DFT results

Compound, Space group, System, Functional, Remark, Result
orthorhombic hafnium oxide, "Pca2₁, No. 29", "nitrogen–nitrogen complex (N_O–N_O), charge +1, spin 1/2, on the O site with 3 Hf at a mean 2.10 Å and the O site with 3 Hf at a mean 2.10 Å, about C1 symmetry, nucleus: Hf with 6 O at 2.10 to 2.31 Å and 1 N at 2.17 Å, 3.04 Å from the atom with the most spin", HSE, the electron may be partly the host's own; the isotropic part lacks core polarization, ¹⁷⁷Hf A-tensor eigenvalue of smallest magnitude 76.1 MHz; principal component of A(¹⁷⁷Hf) with the second-largest magnitude 76.8 MHz; hafnium-177 hyperfine interaction tensor eigenvalue farthest from zero 96.9 MHz
a shorted capacitor of tetragonal (P4mm) PbTiO3 (001) on SrO-ended SrRuO3(001) and under SrO-ended SrVO3(001), -, "17 cation planes thick, ending in TiO2, cubic perovskite SrRuO3 and cubic perovskite SrVO3 strained to fit the film, abrupt single-domain model, polarized away from the top interface, reached by spontaneous reversal from the opposite polarity, at the interface that the polarization points toward", r²SCAN+rVV10, not checked against measurements; the film reconstructed here, distance along the interface normal from the film's last cations to the 1st electrode layer 1.94 Å; corrugation of the electrode plane nearest the film 0.26 Å; QTAIM charge per unit area on the closer half of the electrode -0.19 e/nm²; average Bader charge of the film's outermost O atoms -1.29 e; maximum protrusion of film oxygen beyond the film's outermost cations -0.18 Å
non-crystalline Si₃N₄ with surface concentrations [NH₂] = 4.3 nm⁻² and [NH] = 4.3 nm⁻², -, "etch step (*N)3Si(NH2) + HF(g) → (*N)2SiF(NH2) + *NH (HF breaking the Si-N back bond), four-coordinate Si site, Si-N = 1.73/1.73/1.79/1.79 Å in the initial state, 1.79 Å bond dissociates, 1.16 nm² periodic cell", transition-state theory on HSE06-D3(BJ)//r²SCAN+rVV10, "r2SCAN+rVV10 missed its lab check on barriers; a higher saddle may lie on the way; its edge-sharing tetrahedra may be unusually reactive; one patch of a glass that a learned potential made; one site of one small amorphous model; the surface is metastable, as it has a lower form", base-10 logarithm of the first-order rate constant in s⁻¹ for reaction of the adsorbed reactant at 25 °C -5.6; base-10 logarithm of the first-order rate constant in s⁻¹ for reaction of the adsorbed reactant at 250 °C 1.9; base-10 logarithm of the first-order rate constant in s⁻¹ for reaction of the adsorbed reactant at 600 °C 5.9
C, Fd-3m, "Al on C's site next to a vacancy of C, charge +1", r²SCAN, such values missed their lab check; one k-point can split like atoms by about 0.3 eV, "initial-state ΔEB(C 1s) w.r.t. perfect crystal (avg. of 4 atoms at r = 2.0 Å from defect center, lower-valued of 2 site types at this r) -0.03 eV; carbon 1s initial-state chemical shift in binding energy, referenced to the perfect lattice and averaged over the 2 atoms in the higher-valued of 2 distinct sets lying 2.0 Å from the centre of the defect 0.12 eV; mean initial-state C 1s binding energy shift of 12 atoms at 2.7 Å from the defect centre, relative to the pristine crystal 0.66 eV"
amorphous Ga2O3, -, "O atom (bonded to 3 Ga at 1.85 to 1.95 Å) (the highest in coupling of 4 such), defect-free, quenched sample 7", HSE06 on r²SCAN geometries, such values missed their lab check; a learned potential made the glass, C_Q(¹⁷O) 6.03 MHz
reaction Al(N(CH3)2)2(Cp)* → Al(N(CH3)2)2* + (Cp)* on Al-terminated D023-ZrAl3(110), -, -, optB88-vdW//rev-vdW-DF2, the same calculation in rev-vdW-DF2 missed its lab check, reaction barrier measured from the adsorbed reactant 0.53 eV; transition-state energy referenced to the vapour-phase reactant -2.54 eV
"amorphous mixed oxide of indium, gallium and zinc in the atomic proportions 3:1:2", -, "O atom (bonded to 2 In and 1 Zn; 3.20 Å from the defect) at an O vacancy with one H 2.0 Å away (charge -1; as H on metal; the missing O was bonded to 3 In; the metals nearest to the vacant site are In at 1.7 Å, In at 1.7 Å, In at 2.2 Å, Ga at 3.6 Å and Ga at 3.6 Å)", r²SCAN, "such values missed their lab check; a learned potential made the glass; metals trap two of the electrons, and in HSE06 such forms are almost never as stable as charge +1", C_Q(¹⁷O) 3.47 MHz; EFG tensor asymmetry 0.36
tungsten, "Im3̄m, No. 229", "ordered alloy with Cu on 1 of 16 W sites, charge-neutral W₁₅Cu cell with Pm-3m symmetry, uniaxial tensile loading along [100], all other stress components relaxed to zero", GGA-PBEsol, -, Cauchy stress at 15% tensile strain 22.5 GPa
"hydroxylated monoclinic ZrO2(-111), with 4.5 bridging OH per nm²", -, "Ga atom (bonded to 3 C, and to O of the surface) of intact adsorbed GaMe3, coverage 0.75 per nm²", r²SCAN on r²SCAN+rVV10 geometries, a bond of the surface opens, "net Bader charge of the gallium atom in the ground state 1.38 e; q_Bader(Ga) with the core hole (hole charge included) 1.67 e; ΔN_Bader of the adsorbate (core-hole state minus ground state, overestimates charge transfer) 0.17"
a shorted capacitor of polar (Pca21) HfO2 (001) between W(110) electrodes, -, "8 cation planes thick, bcc W strained to fit the film, abrupt single-domain model, polarization counted from cubic fluorite, with 1 O added for each outermost cation at its top interface, polarized toward the top interface", RPBE on r²SCAN+rVV10 geometries, not checked against measurements, change in electron barrier height at the top interface relative to the stoichiometric interface -0.53 eV
"amorphous mixed oxide of indium, gallium and zinc in the atomic proportions 5:1:3", -, "In atom (bonded to 5 O; to 4 O without the defect; 3.64 Å from the defect) at an O vacancy (charge 0; the missing O was bonded to 4 In; nearest metals In at 1.8 Å, In at 1.9 Å, In at 1.9 Å, In at 3.6 Å and In at 3.7 Å)", r²SCAN, "such values missed their lab check, which had only other elements; a learned potential made the glass; the sign means little, as η is near 1", quadrupole coupling constant C_Q of ¹¹⁵In 198 MHz; EFG tensor asymmetry 0.94
Si-rich a-SiN:H (13% H) containing one added Mo atom, -, "defect charge 0, ensemble average over cells", PBEsol on r²SCAN geometries, not checked against measurements; the glass is a bond-switching model; a lower path may be missing, overall barrier to travel 10 Å from the most stable position 3.22 eV
bilayer of GaSe-type GaInSe2 (Se-Ga-In-Se from the bottom) on SnSe2 sliding from AbC AbbA to AbC BccB stacking, -, "atomic planes listed from the bottom, A/B/C for anions, layers strained to share one in-plane unit cell", r²SCAN+rVV10, not checked against measurements, interlayer binding energy (in AbC AbbA stacking) 15.45 meV/Å²; ΔE_slide out of AbC AbbA stacking 18.48 meV per unit cell; area-normalised sliding barrier out of AbC AbbA stacking 1.444 meV/Å²; ΔE_slide out of AbC BccB stacking 16.15 meV per unit cell
the first transition state in the aqueous cleavage of the Si-O bond of SiF3-OTi(OH)3 (a cluster model of a silicate of Ti) by F⁻, -, "3 further explicit waters, etchant at 1 mol/L, associative path; at this point: Si-F forms", ωB97M-V/SMD//B3LYP-D4, -, "WBI of the Si–O bond to the leaving group 0.90; IAO atomic charge at the Si centre 2.05 e; IAO partial charge of the leaving oxygen atom -0.98 e; WBI(Si–F, forming) 0.13"
first transition state in the aqueous oxidation of the Si-Si bond of SiH2(OH)-SiH3 (a cluster model of silicon) by H2O2 with NH3, -, "3 further explicit waters, etchant at 1 mol/L, its parts already together, multistep oxidation; at this point: Si-O forms and H transfer", ωB97M-V/SMD//B3LYP-D4, -, "Wiberg index of the scissile Si–Si bond to the leaving group 0.96; IAO atomic charge at the Si centre 0.86 e; IAO partial charge of the leaving silicon atom 0.34 e; WBI(Si–O, forming) 0.14"
(0001) face of bare ruthenium, -, "ordered monolayer of the alcohol C10H5F17O (R-OH → RO* + ½ H2, R = 1H,1H,2H,2H-perfluorodecyl)", optB88-vdW on rev-vdW-DF2 geometries, this kind of calculation missed its lab check, "surface coverage that minimizes the energy per molecule (out of 2.27, 2.65 and 3.17) 2.65 molecules/nm²"
CuCl(110) facet, -, "reaction Cu* + Cl* + Hdmae(g) → Cu(dmae)* + HCl(g) (dmae = 2-dimethylaminoethoxide) at a top Cu atom (originally bonded to 3 Cl), 1.60 nm² surface cell", r²SCAN+rVV10, "not checked against measurements; the whole slab distorted, so it may not be the real surface", reaction energy of the ligand's uptake 0.18 eV
"NH₂/H-terminated AlN(101̄0) (one NH₂ on each top-layer Al, one H on each top-layer N)", -, "surface N atom (bonded to 3 H and Al; donating an H bond to N, donating an H bond to O; 0.1 Å above the adsorbate-free surface's top heavy atom) beside reacted acetylacetone (enol) (split into C5H7O2 (with no bond to the surface) and H (on N)), areal coverage of 1.08 per square nanometer", PBEsol ΔSCF on r²SCAN+rVV10 geometries, "its lab check passed, but had no case like this; other products may be lower", "N 1s BE (vs. E_vac of the adsorbate-free surface, one-point calibration to experiment) 403.88 eV; N 1s CLS relative to the substrate component 2.93 eV"
B3 aluminum arsenide, -, "vanadium on the aluminum site, spin-polarized, total moment 2 μB at charge state 0 and 3 μB at charge state -1", DD-r²SCAN, -, mass-weighted displacement ΔQ between charge states 0 and -1 2.26 amu^½ Å; maximum atomic displacement between charge states 0 and -1 0.18 Å
regular Si–O bond near the interface between amorphous SiO₂ and amorphous Hf₀.₅Zr₀.₅O₂ on top of it, -, "1.5 Å into the amorphous SiO2 from interface 1, total charge 0, reaction: Si-O + H2O → Si-OH + H-O", HISS, one path at one site in one model; an end point may not be fully relaxed; may include a change elsewhere in the stack; not checked against measurements, reaction energy ΔEr (EFS − EIS) -0.17 eV
"dissociation of adsorbed H₂O into adsorbed OH and H on the O-covered, Si-terminated Mo₃Si(110) surface (17.7 O nm⁻²)", -, surface cell area 1.35 nm², harmonic transition-state theory on optB88-vdW//rev-vdW-DF2, "the same calculation in rev-vdW-DF2 missed its lab check on clean surfaces' barriers; the surface itself rearranges; the layer rearranges into a lower form than its reference; the layer has a lower arrangement that the search missed; the barrier may be far too high, as the path may not begin at the reactant's lowest pose; counts from the reactant's rearranged layer; the top may be too high, as its layer is in a higher form than the reactant's; may include a further rebuilding of the surface; only an estimate, as no saddle converged; may be too fast, as any rise to the separated fragments isn't counted", log10 of the forward rate constant in s⁻¹ at 200 °C -15.3; log10 of the forward rate constant in s⁻¹ at 300 °C -10.4; log10 of the forward rate constant in s⁻¹ at 400 °C -6.9
amorphous GeO2, -, "one H2O molecule, at one cell's bottleneck, centred 2.72 Å from the nearest atom of the undisturbed glass, closest contact H to O 1.99 Å", transition-state theory on r²SCAN+rVV10, "not checked against measurements; a learned potential made the glass; what the saddle joins is unconfirmed; one of the path's saddles is unconfirmed, so the barrier may be too low; a lower path may be missing; uncertain by an order of magnitude or more; a real film may be far more permeable", "log10 permeability coefficient (mol m⁻¹ s⁻¹ Pa⁻¹) for that cell at 200 °C, dilute gas -12.0; log10 permeability coefficient (mol m⁻¹ s⁻¹ Pa⁻¹) for that cell at 400 °C, dilute gas -12.6"
an intermediate of the gas-phase ligand exchange ZrCl4 + Al(N(CH3)2)3 → Zr(N(CH3)2)Cl3 + Al(N(CH3)2)2Cl, -, "singlet, with both the old and the new bonds", PBE0-D3(BJ)//ωB97X-D3(BJ), not checked against measurements, 298 K enthalpy referenced to the isolated reactants -187.1 kJ mol⁻¹
unsupported (1̄11) nanosheet comprising 6 cationic layers of m-HfO₂ (P21/c), -, "2×1, no adsorbates, 2 La_Hf + 1 V_O / 87 Å², dopants in the outermost cation layer", one-shot HSE06 on r²SCAN+rVV10 orbitals and geometries, not checked against measurements, "solution energy E_sol of La from hexagonal La₂O₃, with release of monoclinic HfO₂ -0.736 eV per La"